Computed values

When Na2LiN3C3O3 [Cm] is calculated with DFT (PBE) (remark: doubtful: the cell and its end members may not have kept one structure), the formation energy referenced to the R3m phases of NaNCO and LiNCO is 3.542 meV atom⁻¹.
We ran DFT (PBEsol) on C3Li2N3NaO3 [Cm] (remark: doubtful: it includes the strain energy of another functional's geometry) and found that its formation energy referenced to the R3m phases of NaNCO and LiNCO is 5.936 meV atom⁻¹.